Computed values

bare Ni(111), ordered monolayer of the carboxylic acid C12H24O3 (R-COOH → RCOO* + ½ H2, R = 11-hydroxyundecyl), 4.81 molecules per nm², 1 per cell; optB88-vdW on rev-vdW-DF2 geometries (remark: not checked against measurements; noisy by about 0.05 eV); work function Φ of the uncoated substrate: 5.39 eV
gas-phase ion-pair formation e⁻ + GeCl3(hfac) → GeCl3⁺ + hfac⁻ + e⁻, hfac: hexafluoroacetylacetonato; PBE0-D3(BJ)//ωB97X-D3(BJ) (remark: not checked against measurements); Eth (thermochemical, 0 K): 7.34 eV
Si0.5Ge0.5(100)-(2×1), with one Cl on each dimer atom, surface Si atom (bonded to Cl and 2 Ge, and to Cl of the adsorbate; 1.1 Å below the adsorbate-free surface's top heavy atom) beside reacted Cl2 (split into 2 × Cl (on Si)), coverage 0.82 per nm²; r²SCAN ΔSCF on r²SCAN+rVV10 geometries (remark: one random arrangement of the alloy; other products may be lower); EB(Si 2p3/2) (adsorbate-free surface E_vac = 0, calibrated to one experimental line): 106.84 eV; Si 2p3/2 binding energy shift relative to the substrate peak: 1.53 eV; initial-state component of the Si 2p3/2 binding energy shift with respect to the substrate line: 1.26 eV; final-state (screening) contribution to the Si 2p3/2 binding energy shift from the substrate line: 0.27 eV
alpha-quartz SiO2 in P3221, B on Si's site next to interstitial Na, charge -1, spin 1/2, about C1 symmetry, nucleus: Na with 6 O at 2.14 to 2.49 Å, part of the defect, 3.02 Å from the atom with the most spin; PBEsol on HSE06 geometries (remark: this charge is never the stable one); CQ(²³Na): -5.16 MHz; ∫(ρ↑ − ρ↓) dV over the atom's Voronoi cell: 0.005 electrons
gaseous thiophene, S atom (bonded to 2 C), isolated molecule; all-electron r²SCAN ΔSCF on r²SCAN+rVV10 geometries; sulfur 2p3/2 core-electron binding energy shift (ΔCEBE) from S bonded to 2 H in gaseous H₂S: -0.36 eV
amorphous In-Ga-Zn oxide (In:Ga:Zn = 1:3:2), Zn atom (neighbours O at 2.03 and 2.11 Å; H at 1.58 Å; nearest metal Zn at 2.48 Å; 1.58 Å from the defect) at an O vacancy with one H 2.6 Å away (charge -1; as H on metal; the missing O was bonded to 1 Ga and 3 Zn; the metals nearest to the vacant site are Ga at 1.5 Å, Zn at 1.7 Å, Zn at 1.8 Å, Zn at 3.0 Å and Ga at 3.3 Å); r2SCAN (remark: not checked against measurements; a learned potential made the glass; metals trap two of the electrons, and in HSE06 such forms are almost never as stable as charge +1; without the cell's charged background, about 0.2 eV higher per unit of positive charge; with the core hole its sign may differ); initial-state Zn 1s core-level binding energy shift relative to the Zn average in the defect-free film: 1.22 eV; initial-state chemical shift of the Zn 1s XPS binding energy from the same atom's defect-free value: 0.56 eV
otherwise H-terminated 3C-SiC(001)-(2×1) surface, reaction SiCl3CH3(g) → SiCl2CH3* + Cl* (dissociative adsorption) at the two atoms of one dimer (bare Si and bare Si), 1.52 nm² supercell; transition-state theory on rev-vdW-DF2//r²SCAN+rVV10 (remark: r2SCAN+rVV10 missed its lab check on barriers); base-10 logarithm of the per-site rate (s⁻¹, per free site) of barrier crossing from the gas at 1 Torr and 1100 °C: 1.7; base-10 logarithm of the per-site rate (s⁻¹, per free site) of barrier crossing from the gas at 1 Torr and 1350 °C: 1.6; base-10 logarithm of the per-site rate (s⁻¹, per free site) of barrier crossing from the gas at 1 Torr and 1600 °C: 1.6; log10 of the rate coefficient in s⁻¹ for crossing the barrier out of the adsorbed state at 1100 °C: 11.3; log10 of the rate coefficient in s⁻¹ for crossing the barrier out of the adsorbed state at 1350 °C: 11.3
interstitial Ni in organosilicate glass (SiCOH) with a methyl-to-Si ratio of 1, charge state +1, EF at midgap, averaged over the lowest-energy site of each cell; PBEsol on r²SCAN geometries (remark: not checked against measurements; the glass is a bond-switching model); E_sol (ref. bulk Ni): 3.21 eV; E_sol (ref. free Ni atom): -2.25 eV
Pd2Al3 in P-3m1, interstitial O, having pushed one Pd off its site; PBEsol (remark: not checked against measurements; a lower pair with a displaced host atom isn't counted); ΔEf relative to the most stable O site (Pd-rich limit set by E_f = 0 for a native defect): 0.00 eV; ΔEf relative to the most stable O site (Al-rich limit set by E_f = 0 for a native defect): 0.49 eV; formation energy above that of the most favorable O site, for chemical potentials at the middle of their allowed range: 0.04 eV
atomic Al adsorbed on Al-terminated Ni2Al3(10-11); rev-vdW-DF2 (remark: this method missed its lab check); formation energy relative to the Al bulk phase: -0.08 eV
aqueous Ga-O scission with HF₂⁻ as the etching species (GaCl₂(H₂O)-OGa(OH)₂(H₂O) cluster for Ga₂O₃), plus 3 explicit H2O, etchant conc. 1 M, route beginning with attachment of the incoming group to the metal; LC-ωPBE-D3(BJ)/SMD//B3LYP-D4 (remark: this method missed its lab check; another path, with a much lower barrier, may be taken instead; the metal has fewer neighbors than in many solids, so may react far more easily than its film; the metal may hold too few waters; ωB97M-V's barriers on metals are below measured ones; forms with a further bridge, which can be much lower, were left out); Gibbs free energy barrier at 25 °C (largest rise from the reactants or any preceding minimum): 30.5 kJ mol⁻¹; per-bond log10 TST rate (rate in s⁻¹) for 1 M etchant at T = 25 °C: 7.5
the aqueous cleavage of the Si-O bond of SiF3-OSi(OH)3 (a cluster model of SiO2) by HF2⁻, no further explicit waters, etchant at 1 mol/L, associative path; ωB97M-V/C-PCM//B3LYP-D4 (remark: this method missed its lab check; with so few waters the separated reactants lie too high, so the etchant seems too reactive); reactant-complex free energy at 25 °C, referenced to the free reactants: -8.6 kJ mol⁻¹; first transition-state free energy with respect to infinitely separated reactants (silicon–fluorine bond formation and hydrogen transfer, 25 °C): 2.5 kJ mol⁻¹; ΔG(INT1, adduct) at 25 °C relative to separated reactants: -31.9 kJ mol⁻¹; Gibbs free energy ΔG at 25 °C of the second transition state, in which the Si–F bond forms and hydrogen is transferred, referenced to infinitely separated reactants: 27.7 kJ mol⁻¹; G_rel of intermediate 2 (adduct, 25 °C, reference: reactants at infinite separation): -44.8 kJ mol⁻¹; free energy at 25 °C of the third activated complex (cleavage of the Si-O bond) with the separated reactants taken as zero: -36.2 kJ mol⁻¹